Simulation summary

Formula  Case  Method  Remark  ¹⁷O QCC (C_Q) [MHz]  Quadrupolar asymmetry
amorphous InGaZnO4 with a low mass density of 5.24 g cm⁻³  O atom (bonded to 1 In, 1 Ga and 2 Zn at 1.90 to 2.15 Å), quenched sample no. 4, free of defects  r2SCAN meta-GGA  such values missed their lab check; a learned potential made the glass  -2.52  0.27